Task: estimate the r2SCAN meta-GGA result for Sc2InAlN4 (R-3m, rhombohedral).
Answer: electron band mass 0.55 mₑ

Q: What does DFT (PBEsol) give for Sr2SH2 (P-3m1)?
A: The elastic stiffness coefficient c13 is 28.93 GPa, the elastic stiffness coefficient c33 is 82.03 GPa, the elastic stiffness coefficient c44 is 32.03 GPa, the νH is 0.236, the polycrystalline longitudinal elastic wave velocity vl is 4.934 km/s and the transverse wave speed cT in a polycrystalline solid is 2.901 km/s.

Q: What does DFT-LDA give for Lu2PbCl2 (R-3m, rhombohedral)?
A: The theoretical E_gap is 0.0 eV.

Q: What does TPSSh give for α-GeTe (R3m)?
A: The theoretical E_gap is 0.8 eV.
In experiments on GeTe (R3m), the optical gap is 0.8 eV (crystalline, approximate absorption edge, probably Burstein-shifted above the true gap).

Q: What does rVV10 give for As3PS6 (Pm, monoclinic)?
A: The heat of formation is -0.2 eV per atom.

Task: estimate the r2SCAN+SOC result for Zr4CN3 (R-3m, rhombohedral) (at 3 GPa).
Answer: theoretical E_gap 0.0 eV

Task: estimate the DFT (PBEsol) result for Fe2Co2Ni3Pt (Fmmm, orthorhombic).
Answer: B0 231 GPa

Task: estimate the DFT (PBEsol) result for CdHg4S2Se3 (Imm2, orthorhombic).
Answer: Voigt–Reuss–Hill shear modulus 14.94 GPa, Young's modulus (Voigt–Reuss–Hill average) 41.08 GPa, νH 0.375, polycrystalline longitudinal elastic wave velocity vl 3.178 km/s, transverse wave speed cT in a polycrystalline solid 1.420 km/s and Debye characteristic temperature from elastic data 158.5 K

Task: estimate the PET-OMat-S (machine-learned potential) result for MgPb2Br5Cl (Cm, monoclinic).
Answer: cell volume per atom 34 Å^3/atom

Task: estimate the DFT-LDA result for ZrPtCuAl (F-43m, cubic).
Answer: heat of formation -0.8 eV per atom

Q: What does r2SCAN+D3(BJ) give for Sb2SSeTe (P21/m, monoclinic) (ε_biax = +2% in the (010) plane)?
A: The theoretical E_gap is 0.5 eV.

Task: estimate the r2SCAN meta-GGA result for V2Os3 (I4/mmm, tetragonal).
Answer: cell volume per atom 14 Å^3/atom

Task: estimate the r2SCAN+rVV10 result for LiMn3S4F2 (P-3m1, trigonal) (uniaxial strain ∥ [11-20]: -1%).
Answer: lattice parameter along the a axis 3.399 Å, lattice parameter c 15.88 Å, calculated density 3.558 g/cm^3, mean nearest-neighbour (NN) spacing 2.309 Å, minimum distance from S to its nearest neighbors 2.342 Å and distance from sulfur to the furthest atom in its first coordination sphere 2.575 Å

Task: estimate the r2SCAN meta-GGA result for Mg2HgZn3Te6 (P3m1, trigonal).
Answer: hole effective mass (harmonic mean over directions) 0.278 mₑ

Task: estimate the DFT (PBEsol) result for HgInNO (Pmc21, orthorhombic).
Answer: heat of formation -0.2 eV per atom

Q: What does r2SCAN+D3(BJ) give for Pt4S3Se5 (P3m1, trigonal) (ε_biax = +2% in the (0001) plane)?
A: The ε⊥ (normal to the (0001) plane) is -4.314 %.

Q: What does r2SCAN meta-GGA give for Ti2Si3 (Fdd2)?
A: The cell volume per atom is 14 Å^3/atom.

Task: estimate the HSE06 hybrid DFT result for Mg2STe (R3m).
Answer: cell volume per atom 28 Å^3/atom

Task: estimate the r2SCAN+SOC result for BiSb3SeTe5 (Cm, monoclinic) (remark: doubtful: it includes the strain energy of another functional's geometry).
Answer: heat of formation -0.2 eV per atom

Q: What does PBEsol+U give for CaLaZnSbO6 (Cm, monoclinic) (remark: doubtful)?
A: The hole effective mass (harmonic mean over directions) is 2.036 mₑ.

Q: What does DFT (PBEsol) give for KRb3SeSO6 (P3m1, trigonal) (remark: doubtful: the cell and its end members may not have kept one structure)?
A: The mixing energy relative to K4SeSO6 and Rb4SeSO6 in the P3m1 structure is -12.44 meV/atom.

Task: estimate the r2SCAN meta-GGA result for Cd4ZnS4Se (R3m, rhombohedral) ((0001) in-plane biaxial strain of +3.6%, no out-of-plane cell relaxation).
Answer: lowest zone-centre optic mode frequency (negative when imaginary) 31.35 cm-1, average electronic part of the relative permittivity 5.791 and direction-averaged n(0) 2.406

Task: estimate the DFT (PBEsol) result for Nb8In (Fmmm, orthorhombic) (remark: without LO-TO splitting).
Answer: highest-frequency Γ mode without LO–TO splitting 224 cm-1

Q: What does DFT (PBEsol) give for MgZnSe2 (R3m, rhombohedral)?
A: The hole effective mass (harmonic mean over directions) is 0.309 mₑ, the Voigt–Reuss–Hill shear modulus is 19.78 GPa, the Young's modulus (Voigt–Reuss–Hill average) is 53.04 GPa, the elastic stiffness coefficient c11 is 87.49 GPa and the elastic stiffness coefficient c12 is 40.91 GPa.

Q: What does PET-MAD-S 1.6 (machine-learned potential) give for BaHfV2O8 (P-3m1) (+1% biaxial strain in the (10-10) plane)?
A: The ΔE vs. the undeformed cell is 1.076 meV/atom and the ⟨σ∥⟩ (tension positive) is 1.046 GPa.

Task: estimate the HSE06 hybrid DFT result for Sc2GaAl3 (R-3m) (remark: doubtful: it includes the strain energy of another functional's geometry).
Answer: heat of formation -0.6 eV per atom

Q: What does DFT-LDA give for cubic LaH2?
A: The density of states within about 0.4 eV of the Fermi energy is 0.308 states/eV per atom.

Q: What does HISS give for Na2SnGeCl6 (R3, rhombohedral) (at the lattice parameters of Na2SnGeBr6) (remark: doubtful: a control may not isolate what it is meant to, or may not be quite as described)?
A: The theoretical E_gap is 5.5 eV.

Task: estimate the DFT (PBEsol) result for Sr2Ag2AsPO8 (Amm2, orthorhombic) (uniaxial strain ∥ [010]: -2%).
Answer: ΔE vs. the undeformed cell 1.754 meV/atom and tension-positive uniaxial stress -1.927 GPa

Task: estimate the optPBE-vdW result for Al5N3P2 (R-3m, rhombohedral).
Answer: heat of formation -0.7 eV per atom

Q: What does rSCAN give for Al2Se2Te (I41md, tetragonal)?
A: The cell volume per atom is 29 Å^3/atom.

Q: What does r2SCAN meta-GGA give for MgAgCu2 (I-4m2)?
A: The ρab (phonon-limited, 300 K) is 3.846 μΩ·cm, the phonon-limited electrical resistivity ρc at 300 K is 3.624 μΩ·cm, the total EPC strength λ is 0.230 and the 300 K electron mean free path is 22.04 nm.